{"formula": "CrNa2Ge8Te11(1-13) surface", "sg": "P1, #1", "xc": "r2SCAN meta-GGA", "surface energy σ [J/m2]": 0.22}
{"formula": "RhSrGe3(112) surface", "sg": "I4mm, #107", "xc": "r2SCAN meta-GGA", "surface energy σ [J/m2]": 0.95}
{"formula": "AcGe3(101) surface", "sg": "I4/mmm, #139", "xc": "r2SCAN meta-GGA", "surface energy σ [J/m2]": 0.71}
{"formula": "Bi3Ba5(10-10) surface", "sg": "P6_3/mcm, #193", "xc": "r²SCAN+rVV10", "remark": "may be polar", "surface energy σ [J/m2]": 0.59}